{"compound": "cadmium tin sulfide (Cd2SnS4)", "space_group": "No. 121", "method": "LDA", "formation energy [eV atom⁻¹]": -0.57}
{"compound": "Ir2Co4AlGa5", "space_group": "I4/mmm", "method": "SevenNet-l3i5 (machine-learned potential)", "formation energy [eV atom⁻¹]": -0.39}